Computed values

formula & symmetry & case & method & remark & result & measured \\
\hline
K3AsSe3 & P213 & - & DD-r²SCANH with spin-orbit coupling & - & calculated band gap 3.83 eV & - \\
hexagonal calcium cadmium germanide (CaCdGe) & #189 & (11-21)-oriented surface & r2SCAN & on the CaGe side of (11−21), next to Ca, Cd and Ge & energy of H2's fragments side by side in r2SCAN -0.62 eV & - \\
monoclinic yttrium bismuth sulfide (Y3BiS6) & #11 & germanium incorporated on the bismuth sublattice & the study of a defect in HSE06 (with r²SCAN's lattice and size correction) & - & defect's donor level by HSE06, below the conduction-band bottom 1.66 eV; defect's acceptor level by HSE06, above the valence-band top 0.96 eV; defect's deepest level by HSE06, from the nearer band edge 0.96 eV & - \\
orthorhombic HfGeS3(103) & #62 & - & r²SCAN+rVV10 & - & surface energy 0.22 J/m² & - \\
rhombohedral Tl3SbS3(11-23) & #160 & - & r2SCAN & - & surface energy 0.16 J/m² & - \\
Sc2Sn2O7 & P21/m & - & HSE06 & - & calculated least direct gap 3.22 eV & - \\
cubic Ho3Ni6Ga2 intermetallic & #229 & (110)-oriented surface, non-spin-polarized & r2SCAN & - & surface energy 1.51 J/m² & - \\
trigonal nickel vanadium sulfide (NiV2S4) & #164 & - & r²SCAN+rVV10 & - & exfoliation energy 27.1 meV/Å² & - \\
orthorhombic Ca2Ge & - & - & r²SCAN+rVV10 & - & shear modulus 24 GPa; Young's modulus 60 GPa & - \\
orthorhombic Ca3Au2Bi2 intermetallic & #71 & - & HSE06 with spin-orbit coupling & - & narrowing of HSE06's band gap by spin-orbit coupling 0.00 eV & - \\
orthorhombic HgGaSbTe & #31 & - & HSE06 & - & calculated band gap 0.25 eV & - \\
tetragonal VBO4 & #82 & - & r²SCAN+rVV10 & - & net moment 0.00 μB per atom & - \\
BaTeS3 & Pnma & (001) surface & r²SCAN+rVV10 & - & surface energy 0.41 J/m² & - \\
fcc Pd(100) & - & - & r2SCAN & - & surface energy 1.75 J/m² & Pd (fcc, Fm-3m): mean surface energy 2.1 J/m² \\
Bi2WO4(TeO3)2 & C2/c & - & r²SCAN+rVV10 & - & bulk modulus 63 GPa & - \\
tetragonal thorium aluminum germanide (Th4AlGe) & #97 & - & r2SCAN & - & bulk modulus 73 GPa & - \\
monoclinic lithium rhodium oxide (Li2RhO3) & #12 & - & r2SCAN & the magnetic order is undecided & net moment 0.17 μB per atom & - \\
zircon-type ScPO4 & #141 & hydrogen in an interstitial position & the study of a defect (r²SCAN, against HSE06's band edges) & - & defect's formation energy in mid-gap, under the growth that favours it 1.64 eV & - \\
HgCdSeS & R3m & - & r²SCAN+rVV10 & - & energy of formation -0.48 eV per atom & - \\
FeNi4 & Cmmm & (131) surface & r2SCAN & - & work function 4.64 eV & FeNi4 (Fm-3m): work function 5 eV \\
orthorhombic La5B4N9 & #57 & - & r2SCAN & - & energy of formation -1.57 eV per atom & - \\
tetragonal Sr3AlHO4 & #140 & - & HSE06 & - & calculated band gap 6.05 eV & - \\
monoclinic Cu4ScRh3(SO4)8 & #12 & - & HSE06 & - & calculated band gap 1.99 eV & - \\
La4YTe7 & C2/m & (20-3) surface & r²SCAN+rVV10 & - & work function 4.00 eV & - \\
hexagonal magnesium germanide (Mg9Ge5) & #176 & - & HSE06 & - & calculated band gap 0.12 eV & - \\
InAl3As4 & P-43m & - & the Wannier-Mott model (on r²SCAN's masses and permittivity) & by the Wannier-Mott model & calculated binding energy of the exciton that the optical gap counts 0.02 eV & - \\
cubic Ge32TeSe31 & #221 & - & r2SCAN & - & net moment 0.00 μB per atom & - \\
Ta4Ni9Cu3 & Pmm2 & - & r2SCAN & - & volume 12.2 Å³ per atom & - \\
orthorhombic barium erbium telluride (BaEr2Te4) & #62 & (001)-oriented surface & r²SCAN+rVV10 & - & surface energy 0.65 J/m² & - \\
Sc4C3 & I-43d & interstitial H & r2SCAN & - & volume that one added H atom takes up 3.7 Å³; change of the cell's net moment with one H atom added 0.00 μB & - \\
tetragonal ordered InSb0.5As0.5 & #122 & - & HSE06+D3 & - & net moment 0.00 μB per atom & - \\
tetragonal ZrNb intermetallic & #129 & - & r2SCAN & - & calculated band gap 0.00 eV & - \\